c-diindium trioxide, Ga–Si complex (Ga_In–Si_In), most favourable atomic arrangement for each defect charge by r2SCAN (remark: not checked against measurements) → Ω_rel for q = +1 with E_F at the valence-band maximum -17.2 Å³, defect relaxation volume in charge state +1 at E_F = E_CBM -11.8 Å³, biaxial strain coefficient of the defect formation energy ((001) plane, tensile positive), lowest value over all orientations, charge state +1, Fermi energy at the valence-band edge 107 meV/%, (dE_f/dε_∥)_max over orientations, (001) biaxial strain, tension positive, q = +1, E_F = E_VBM 230 meV/%, minimum ∂E_form/∂ε over orientations, uniaxial tension along [110] with lateral relaxation, charge state +1, Fermi level at E_v -32 meV/%, maximum strain derivative of the defect formation energy over orientations, uniaxial tension along [110], charge state +1, Fermi level at the VBM 105 meV/%
clean hexagonal La2O3(0001), surface O atom (bonded to 4 La; 0.8 Å below the adsorbate-free surface's top heavy atom) beside reacted HF (split into F (on La) and H (on O)), 0.83 nm⁻² coverage by r2SCAN on r2SCAN+rVV10 geometries (remark: other products may be lower; a little less sure, as it converged slowly) → Bader charge on core-ionised O, counting the hole's positive charge -0.84 e
the aqueous cleavage of the Si-O bond of Si(CF3)(OH)2-OSiH3 (a cluster model of a low-k film or a silane's monolayer) by H3PO4, 3 further explicit waters, etchant at 1 mol/L, associative path by ωB97M-V/SMD//B3LYP-D4 (remark: this method missed its lab check; the change with temperature is unreliable) → maximum Gibbs energy rise from the reactants or any minimum to a later transition state at 80 °C 60.1 kJ/mol, log10 of the pseudo-first-order Eyring rate constant per bond in s⁻¹ at 80 °C and 1 mol/L etchant 4.0, maximum Gibbs energy rise from the reactants or any minimum to a later transition state at 160 °C 78.5 kJ/mol, log10 of the pseudo-first-order Eyring rate constant per bond in s⁻¹ at 160 °C and 1 mol/L etchant 3.5
cubic yttrium sesquioxide, Ge–Si complex (Ge_Y–Si_Y), charge +2, on the Y site with 6 O at 2.25 to 2.33 Å, atom: O with 1 Ge at 1.78 Å and 2 Y at 2.36 to 2.39 Å, 1.8 Å from the defect by PBEsol ΔSCF on r2SCAN geometries (remark: such values missed their lab check) → O 1s core-level shift (CLS) referenced to the ideal bulk crystal 1.01 eV
gaseous MoH2I4 by ωB97X-D3(BJ) → dipole moment 1.85 D
TiO2 in the amorphous state, reaction Ti-O + H2S → Ti-SH + H-O of one molecule with one Ti-O bond, at the saddle point of the reaction at a single typical 2.17 Å bond, target Ti 6-fold coordinated by O, leaving O 3-fold by Ti at 102° and 112° to the bond by r2SCAN+rVV10 (remark: a learned potential made the glass; other bonds change too; the attacked bond doesn't fully break) → imaginary-mode wavenumber with the rest of the host held rigid 564 cm-1, Ti–O distance (attacked atom to leaving atom) 2.84 Å, interatomic distance from the attacked Ti center to the S of the reacting molecule 2.89 Å, distance between the S of the molecule and the transferred H 1.51 Å, distance of the transferred hydrogen atom from the leaving oxygen atom 1.32 Å
reaction Ni(tmeda)Cl2* + Al(N(CH3)2)2* → Ni(tmeda)Cl* + Al(N(CH3)2)2Cl* on Al-terminated Ni2Al3(10-11), tmeda: tetramethylethylenediamine by harmonic transition-state theory on rev-vdW-DF2 (remark: this method missed its lab check on barriers) → log10 of the forward rate constant in site⁻¹ s⁻¹ at 200 °C and unit coverages 8.8, log10 of the forward rate constant in site⁻¹ s⁻¹ at 300 °C and unit coverages 9.7, log10 of the forward rate constant in site⁻¹ s⁻¹ at 400 °C and unit coverages 10.4, common logarithm of the rate constant of the back reaction in s⁻¹ per site, at 300 °C and unit coverages 1.8
(V_O + H) near the interface of polar-oriented GaN with overlying SiO2, depth 1.2 Å in a-SiO2 from interface 1 with the Ga face (0001) of GaN by HSE06 (remark: one site in one model; the passivant doesn't stay bonded at the defect; includes a wider rearrangement of the stack; not checked against measurements) → passivation energy ΔE_pass w.r.t. molecular H2 at E_F − E_VBM = E_g/2 in GaN (< 0 if exothermic) -0.25 eV
Ru(0001) with a (2×2) O adlayer at quarter-monolayer coverage in hcp hollows, band of the antisymmetric Ru-C stretch of CH bonded to two C and Ru (the lower in wavenumber of 2 such; 3 modes per cell) at the reacting site after the step RuCp2 → C10H9Ru* + H* (RuCp2 dissociates at a C-H bond of a ring), 1.0 nm² surface cell by r2SCAN+rVV10 (remark: such values missed their lab check in r2SCAN+rVV10; the product may have lower forms) → harmonic freq. (intensity-weighted avg.) 406 cm-1, vibrational wavenumber in the harmonic approximation with hydrogen exchanged for deuterium 380 cm-1
Ge-substituted cubic BN (F-43m) ([Ge] = 1.3×10²¹ cm⁻³, 1.56% of B sites), periodic neutral impurities, r2SCAN lattice of the undoped host, spin-orbit coupling neglected by r2SCAN (remark: not checked against measurements) → number of free electrons donated by each dopant atom 1
α-cristobalite SiO2(101) surface with 4.9 single silanol groups per nm², band of the O-H stretch of weakly hydrogen-bonded OH bonded to Si (3 modes per cell) at the reacting site after the step O-SiMe3* + Si2Cl6 → O-Si(SiCl3)Cl2* + SiMe3Cl (earlier: SiMe3(NMe2) binds at O-H and loses NMe2 as HNMe2; SiCl3 = trichlorosilyl), 1.6 nm² surface cell by r2SCAN+rVV10 (remark: not checked against measurements; the product may have lower forms) → IR intensity per cell with the field normal to the surface 100 km/mol
the reaction Pt(CH2CHCH2)2(g) → Pt(s) + 7/4 CH2CCH2(g) + 3/4 CH4(g) by r2SCAN+rVV10//rev-vdW-DF2 (remark: this method missed its lab check, putting depositions too far uphill) → reaction energy from total electronic energies 0.73 eV, ΔG at 200 °C with each gas at 1 bar -0.61 eV, ΔG at 300 °C with each gas at 1 bar -0.86 eV, ΔG at 400 °C with each gas at 1 bar -1.10 eV
the reaction Ni(CH2CHCH2)2* → Ni(CH2CHCH2)(CH2CCH2)* + H* on Si-terminated NiSi2(111) precovered with 15.6 Si per nm², 1.15 nm² cell by harmonic transition-state theory on r2SCAN+rVV10//rev-vdW-DF2 (remark: the same calculation in rev-vdW-DF2 missed its lab check on clean surfaces' barriers; the barrier may be too low, as DFT didn't follow the whole path; may be too fast, as any rise to the separated fragments isn't counted) → log10(k_1/s⁻¹), forward step, T = 200 °C -5.3, log10(k_1/s⁻¹), forward step, T = 300 °C -1.8, log10(k_1/s⁻¹), forward step, T = 400 °C 0.6, reactive sticking coefficient at 300 °C (log10) -2.6
aqueous cleavage of the Si-Si bond of SiH(OSiH3)(SiH3)-SiH3 (a cluster model of silicon's native oxide) by water (helped by NH3), associative pathway, 3 additional explicit waters, etchant concentration 1 mol/L by PBE0-D3(BJ)/SMD//B3LYP-D4 (remark: this method missed its lab check) → ΔG(separated reactants → product complex) at 25 °C -62.5 kJ/mol
amorphous ternary oxide containing gallium and zinc in a mole ratio of 1 to 2, O atom (bonded to 4 Zn; 2.69 Å from the defect) at an O vacancy with one H 2.6 Å away (charge -1; as H on metal; the missing O was bonded to 4 Zn; the metals nearest to the vacant site are Zn at 1.5 Å, Zn at 1.6 Å, Zn at 1.8 Å, Zn at 2.1 Å and Zn at 3.5 Å) by LAK on r2SCAN geometries (remark: such values missed their lab check; a learned potential made the glass; metals trap two of the electrons, and in HSE06 such forms are almost never as stable as charge +1) → ¹⁷O quadrupole coupling constant (C_Q) -2.87 MHz
interstitial H in amorphous In-Sn oxide (In:Sn = 9:1) by HSE06 (relaxed in HSE06) (remark: a learned potential made the glass; not checked against measurements; leaves out levels buried in the valence band; some of its traps are shallow in r2SCAN, and may ionise in a larger cell) → σ(ε_KS) of the filled defect level over sites, charge -1, OH group with two trapped electrons nearby 0.35 eV
m-zirconium(IV) oxide, substitutional F on the O site (F_O), 4e site, 3 Zr + 1 O neighbors, mean distance 2.21 Å by HSE06 → d_NN(F–Zr) at q = 0 2.14 Å, off-center displacement of F (charge state 0) 0.11 Å
rearranged bare C54-TiSi2(001) carrying 5.1 adsorbed N per nm², reaction 1/2 N2(g) → N(surface), 1.57 nm² supercell by RPBE//r2SCAN+rVV10 (remark: not checked against measurements; a rebuilt layer, which a real surface needn't reach) → mean reaction energy between zero coverage and this coverage -1.00 eV, ΔE_r averaged over the coverage interval starting at 3.8 nm⁻² and ending at this coverage -0.82 eV
β-Si3N4(0001) with a NH2 coverage of 6.0 nm⁻² and a NH coverage of 6.0 nm⁻², etch step (*N)2(*NH)Si(NH2) + HF(g) + HF(g) → (*N)2(*NH)SiF + HF(g) + NH3(g) (HF replacing NH2, with a second HF as the proton's relay), 1.50 nm² supercell by rev-vdW-DF2//r2SCAN+rVV10 (remark: not checked against measurements; a proton is already shared or passed in the adsorbed state) → E_ads of both molecules together before reaction (negative if bound) -1.58 eV
elementary step WO2Cl2* → WOCl2* + O* on the Si termination of tetragonal WSi2(112) at 7.2 nm⁻² H precoverage, supercell area of 1.24 nm² by r2SCAN+rVV10//rev-vdW-DF2 (remark: the same calculation in rev-vdW-DF2 missed its lab check on clean surfaces' barriers; the layer rearranges into a higher form than its reference, and a lower one may exist) → activation energy from the adsorbed reactant 1.00 eV
W-substitutional Lu in freestanding ML 2H-WS2 by rev-vdW-DF2 (remark: a lower bound, as the guest's own compounds aren't counted; not checked against measurements) → uncharged-defect formation energy (W-rich, μ_Lu from bulk hcp Lu) 0.67 eV, uncharged-defect formation energy (S-rich, μ_Lu from bulk hcp Lu) -1.82 eV
single layer of NbOI2-structured TaOBrI with Br and I alternating on the bridging sites and the metal atoms paired across Br, polar initial guess, then relaxed by HSE06 on r2SCAN+rVV10 geometries (remark: not checked against measurements; it has no polar well) → calculated bandgap 1.76 eV
amorphous In-Zn oxide (In:Zn = 2:1), O atom (bonded to 3 In and 1 Zn; 3.10 Å from the defect) at an O vacancy holding one H (charge +1; as H on metal; the missing O was bonded to 3 In; nearest metals In at 2.1 Å, In at 2.2 Å, In at 2.5 Å, Zn at 3.1 Å and Zn at 3.1 Å) by HSE06 on r2SCAN geometries (remark: such values missed their lab check; a learned potential made the glass) → ¹⁷O quadrupole coupling constant (C_Q) 5.33 MHz
MoOCl3* dissociation to MoOCl2* + Cl* on Al/Mo(110) with 14.3 Al atoms/nm², supercell area of 1.12 nm² by harmonic transition-state theory on rev-vdW-DF2 (remark: this method missed its lab check on clean surfaces' barriers; may be too fast, as any rise to the separated fragments isn't counted) → reactive sticking coefficient at 300 °C (log10) 0.0
gaseous TeCl(OtBu)⁺, doublet, cation of: (tert-butoxo)chlorotellurium by ωB97X-D3(BJ) → Hirshfeld charge on Te 0.81 e, Hirshfeld charge on Cl 0.04 e, OtBu Hirshfeld charge 0.15 e, Hirshfeld spin population on the Te atom 0.72, Hirshfeld spin population on the Cl atom 0.11, Hirshfeld spin on the OC(CH3)3 fragment 0.17
a shorted capacitor of polar (Pca21) Hf0.5Zr0.5O2 (001) between Ta-ended TaN(111) electrodes, 8 cation planes thick, ordered alloy, rock-salt TaN strained to fit the film, abrupt single-domain model, polarization counted from cubic fluorite, with 1/2 O added for each outermost cation at its top interface by spin-polarized r2SCAN+rVV10 on geometries relaxed without spin (remark: not checked against measurements; an electrode reconstructed) → ΔE (P_up state minus P_down state) 0.34 J/m²
NbI5 adsorbed on Si-terminated NbSi2(10-12) precovered with 6.5 CH3 per nm², 1.53 nm² cell by r2SCAN+rVV10//rev-vdW-DF2 (remark: the same calculation in rev-vdW-DF2 missed its lab check on clean surfaces; the surface itself rearranges; includes a transfer of charge that depends on the cell, and is probably overstated; an adsorbed state may be short-lived; it may split as it lands; may include a further rebuilding of the surface; it binds differently on the clean surface) → adsorption energy difference from the bare surface (positive if weaker) 2.23 eV
aluminium nitride, Zn–vacancy complex (Zn_Al–Va_Al), defect charge 0, total spin 1, approximate point group Cs by HSE06 (remark: the ground state is unsure; may be spin-contaminated) → spin population summed over all Al atoms 0.02 electrons, spin population summed over all N atoms 1.99 electrons, spin population summed over all Zn atoms -0.01 electrons
O-vacancy defect near the interface between Al2SiO5 and GaN(0001), depth 2.5 Å in a-Al2SiO5 from interface 2 (N-face GaN (000-1) against Al2SiO5), site coordinated by 1 Al and 1 Si by TASK (remark: one site in one model; a nearby site is lower; a lower state of another sort isn't counted; not converged with the cell's size; a lower structure may be missing; the same calculation in HSE06 missed its lab check) → effective Hubbard correlation energy U of the defect at charge +1 -0.26 eV
the reaction Al(CH3)2Cl* → Al(CH3)Cl* + CH3* on Al/Ru-terminated RuAl(110) by r2SCAN+rVV10//rev-vdW-DF2 (remark: the same calculation in rev-vdW-DF2 missed its lab check; it probably has a faster way to split; the slab's lower magnetic state isn't used) → activation energy from the adsorbed reactant 0.11 eV, E_TS relative to the gas-phase reactant -2.13 eV
rutile tin(IV) oxide [P42/mnm], substitutional Zn on the Sn site (Zn_Sn), charge +2, spin 2, about C2v symmetry, nucleus: Sn with 6 O at 2.06 to 2.10 Å, 4.24 Å from the atom with the most spin, mean of 4 alike by DD-PBE0 on HSE06 geometries (remark: a lower, rearranged state exists) → integrated spin magnetization in the atom's Voronoi volume 0.000 electrons
GeSe in the amorphous state, reaction Ge-Ge + H2 → Ge-H + H-Ge of one molecule with one Ge-Ge bond, breaking one 2.65 Å bond picked to give a low-energy transition state, where the target Ge bonds to 2 Se and 2 Ge and the outgoing Ge to 2 Se and 2 Ge, making angles of 92°, 114° and 116° with the bond being broken by r2SCAN on r2SCAN+rVV10 geometries (remark: the same calculation in r2SCAN+rVV10 missed its lab check on reaction energies; a learned potential made the glass) → ΔE_r with respect to the isolated gas molecule and the empty glass host (exothermic if < 0) 0.85 eV